Computed values

the reaction Mo(NH2)Cl* + H* → Mo(NH2)* + HCl* on Mo/N-terminated β-Mo2N(001) / harmonic transition-state theory on r²SCAN+rVV10//rev-vdW-DF2 (remark: the same calculation in rev-vdW-DF2 missed its lab check on barriers; the saddle is only one stage's, and another may be higher; DFT didn't follow the whole path) / log10 k_b (s⁻¹ per site, unit coverages) at 300 °C: 8.4
gas-phase oxidative addition Pt(CH3)2(cod) + CH4 → PtH(CH3)3(cod), cod: 1,5-cyclooctadiene / PW6B95-D3(BJ)//ωB97X-D3(BJ) (remark: the same calculation in ωB97M-V missed its lab check on activation energies) / activation enthalpy at 298 K relative to the separated reactants on the singlet surface: 216.7 kJ/mol
the gas-phase oxidative addition Ru(chd)(CO)2 + SiH2Cl2 → Ru(SiH2Cl)(chd)Cl(CO)2, chd: 1,3-cyclohexadiene / transition-state theory with Eckart tunneling on r²SCAN-D4//ωB97X-D3(BJ) (remark: the same calculation in ωB97M-V missed its lab check on rates; part of the path wasn't followed, so the barrier may be higher; overstated, as the saddle lies below the reactants; may be far slower at low pressure) / log10 of the high-pressure-limit rate constant (cm³ molecule⁻¹ s⁻¹) at 100 °C: -14.8 / log10 of the high-pressure-limit rate constant (cm³ molecule⁻¹ s⁻¹) at 200 °C: -15.1 / log10 of the high-pressure-limit rate constant (cm³ molecule⁻¹ s⁻¹) at 300 °C: -15.2 / log10 of the high-pressure-limit rate constant (cm³ molecule⁻¹ s⁻¹) at 400 °C: -15.3
diamond cubic elemental silicon (space group Fd-3m, No. 227), sulfur–vacancy pair (SSi–VSi), charge +1, spin 1/2, about Cs symmetry, nucleus: S with 3 Si at 2.31 to 2.32 Å, part of the defect, 4.03 Å from the atom with the most spin / HSE06 (remark: rough, as it's sensitive to the k-mesh; the isotropic part lacks core polarization) / ³³S HFC tensor principal component (smallest in magnitude): 1.41 MHz / ³³S principal hyperfine coupling constant of intermediate magnitude: 1.52 MHz / ³³S principal hyperfine coupling constant of largest magnitude: 2.37 MHz
lithium- and phosphorus-codoped wurtzite AlN, with 8.33% and 8.33% of cation sites occupied, respectively, relaxed lattice parameters and positions (zero stress), one Al40Li4P4N48 SQS, no configurational averaging / HSE06 (remark: this method missed its lab check) / theoretical electronic band gap (counting any defect levels): 2.8 eV
MoSi2, step along [1-11] on the (110) surface, C11b structure, unreconstructed, one layer high, from the vicinal (3 2 -1) surface with terraces 9.8 Å wide, third lowest-energy edge termination in PBEsol at midway chemical potentials, whose least coordinated atom is Mo with 5 neighbours, with 1 fewer Si atom per period than the crystal and its terraces would have / LDA on rescaled PBEsol geometries (remark: the same calculation in r2SCAN+rVV10 missed its lab check) / step formation energy per period at chemical potentials midway between the elemental limits: 1708 meV / step formation energy β per unit length (chemical potentials halfway between the elemental limits): 379.5 meV/Å / step formation energy per period in the Mo-rich limit (μ_Mo of pure Mo): 1272 meV / step formation energy per period in the Si-rich limit (μ_Si of pure Si): 2144 meV
β-trisilicon tetranitride, magnesium–oxygen defect pair (MgSi–ON), charge 0, spin 1/2, on the N site with 3 Si at a mean 1.74 Å, about C1 symmetry, nucleus: N with 2 Si at 1.74 Å and 1 Mg at 2.00 Å, with the most spin / PBEsol on HSE06 geometries / isotropic hyperfine parameter A_iso of ¹⁴N: 13.4 MHz / axial part b of the ¹⁴N hyperfine interaction (A∥ = a_iso + 2b): 25.9 MHz / ¹⁴N nuclear quadrupole coupling constant: 3.20 MHz / atomic spin population (Voronoi partitioning): 0.537 electrons
monoclinic zirconium oxide (space group P21/c, No. 14), oxygen vacancy (VO), at the O site with 3 Zr neighbors (average distance 2.09 Å), spin moment 0 μB in the +2 charge state and 1 μB in the +1 charge state / HISS (remark: the host also self-traps holes; such barriers missed their lab check, and real ones can be far lower) / height of the crossing point above the initial-state minimum in the configuration coordinate diagram, hole capture at q = +1: 2.20 eV / Marcus barrier height for hole trapping at the defect with charge +1: 1.93 eV